Simulation summary

crystal; space group; system; theory; result
Si6CGe5; P1; -; EV93; "theoretical largest energy gap near the Fermi level 0.470 eV; theoretical energy of the lowest unoccupied state relative to the highest occupied state 0.470 eV"
O₃PdRa₂ (100) surface; Immm, orthorhombic; slab thickness = 7.9 Å; r2SCAN meta-GGA; mean density of states in a window of roughly ±0.2 eV centred on EF 0.192 states/eV per atom